CdSc2Ag [P4/mmm] by r2SCAN meta-GGA -> volume per atom 21 Å3/atom